First-principles data

- orthorhombic Ga$_8$Fe$_2$Ce (Pbam): r2SCAN+DMFT at 600 K with a fixed double counting and no 4f levels on trivalent Ce DMFT-calculated linear absorption coefficient for 5000 nm light 19.4 per μm, calculated paramagnetic-state gap in the dynamical mean-field theory calculation of optical properties 0.0 eV, DMFT optical conductivity integrated up to 0.5 eV, normalized to the band-structure value 95 %, 5000 nm optical reflectivity within DMFT 77 %, flat-surface solar absorptivity calculated by DMFT 39.8 %